Calculated properties

Ti6Ga2C (P4/mmm), tungsten replacing titanium (WTi) (12-fold site), 1 in 24
functional: SG4
density of states within about 0.4 eV of the Fermi level: 0.999 states/eV per atom